| Compound | Space group | System | Functional | Result |
|---|---|---|---|---|
| zavaritskite (BiOF) | - | - | r2SCAN+D4 | magnetization M 0.00 Bohr magnetons per atom |
| LiSrN | No. 62 | - | r2SCAN+rVV10 | magnetization M 0.00 Bohr magnetons per atom |
| Ti₃O₄ | No. 139 | compare: mixture | LDA against the same mixture | ΔE_LDA vs. competing-phase mixture -6 meV atom⁻¹ |
| KCdSb | No. 129 | - | r2SCAN meta-GGA | D_calc 4.70 g/cm3; cohesion energy 2.02 eV per atom |
| YbGa3 | Pm-3m | - | DFT (PBEsol) | ΔE(f → empty bands) in the Hubbard-I limit 5.6 eV |
| CsPd₅CdS₂ | No. 123 | wavelength: 633, thickness: 10 | DFT (PBEsol) | minimum plasma frequency over polarization directions 1.52 eV; optical reflectivity at a wavelength of 633 nm 59 %; quasi-static Q_LSPR (−ε1/ε2) at 633 nm 0.19; CIELAB L* 82; CIELAB red–green component -4; CIELAB b* 14 |
| RbMo₂SbO₈ | No. 13 | - | r2SCAN+rVV10 | magnetization M 0.00 Bohr magnetons per atom |
| CuI | No. 156 | - | r2SCAN+rVV10, at 0 K, by one route | Psp 6.5 μC/cm² |
| Tl₂ZnTe₂ | No. 72 | - | r2SCAN meta-GGA | high-frequency dielectric constant 10.69 |
| Nb4C3 | R-3m | - | r2SCAN meta-GGA | E_form -0.65 eV per atom |
| Na₂TiO₃ | No. 70 | - | the Bethe-Salpeter equation (on r2SCAN's bands) | total oscillator strength of the lowest bright exciton 0.61 per nm³; singlet–triplet exchange splitting of the lowest exciton 79.4 meV; oscillator strength of the first bright exciton along its strongest polarization direction 1.8 per nm³; lowest singlet exciton binding energy from the Bethe–Salpeter equation 1.214 eV; energy of the first bright exciton relative to the lowest singlet exciton 167 meV; offset above S1 of the lowest singlet exciton that is not optically dark 150 meV |
| Pt₂CdGa | No. 123 | - | r2SCAN meta-GGA | width of the energy window where the principal components of Re ε differ in sign 0.00 eV; chroma 3; CIELAB L* 76; CIELAB red–green component 2; CIELAB b* 3; minimum plasma frequency over polarization directions 5.90 eV |
| Ra₂MgCl₆ | No. 225 | gap: HSE06, wavelength: 589, thickness: 500 | r2SCAN+rVV10 with independent particles and HSE06's gap, where absorption reaches 1 per μm | threshold energy hν for an absorption coefficient of 1 per micron 6.41 eV |
| LiThH₄ | No. 123 | - | r2SCAN meta-GGA | D_calc 5.69 g/cm3; energy above the lowest-energy combination of other phases 130 meV atom⁻¹; cohesion energy 3.21 eV per atom; N(EF) 0.25 per eV per atom |
| LuS₃ | No. 63 | - | r2SCAN+rVV10 | energy above the lowest-energy combination of other phases 152 meV atom⁻¹ |
| ZrWRe2 | Fm-3m | - | r2SCAN meta-GGA | calculated bandgap 0.00 eV |
| Na₄Tl₁₅Te₂₀ | No. 79 | - | r2SCAN+rVV10 | volume per atom 32.6 A^3/atom |
| Mg₂Zn₃Se₅ | No. 160 | - | DFT (PBE) | magnetization M 0.00 Bohr magnetons per atom |
| CdTiS3 | I-42d | - | r2SCAN meta-GGA | volume per atom 25.9 A^3/atom |
| Na₃AlBi₂ | No. 72 | - | HSE06 with spin-orbit coupling | calculated bandgap 0.16 eV |
| Ti₂AlC MAX phase | No. 194 | - | r2SCAN, from the Fermi surface | mean free-carrier plasma frequency ωpl 3.95 eV |
| RbCu₄TeS₂ | No. 123 | - | DFT (PBEsol) | phonon contribution to the resistivity at T = 300 K along the best-conducting axis 24.65 micro-ohm cm; resistivity anisotropy ρ_max/ρ_min 13.45; electron-phonon resistivity at 77 K in the Ziman approximation 6.79 micro-ohm cm; temperature coefficient of the phonon-limited resistivity at 300 K 0.35 % per K; Drude scattering time τ at 300 K 19.0 fs; Drude plasma frequency ωp from PBEsol 2.69 eV |
| schafarzikite-type ZnSb₂O₄ | - | - | r2SCAN+rVV10, averaged at 300 K | mean hole effective mass mh* 2.34 mₑ |
| YbAgAs | No. 189 | - | PBEsol, fully quasi-harmonic | fully quasi-harmonic average linear thermal expansivity at 300 K using the PBEsol functional 19.4 ppm/°C |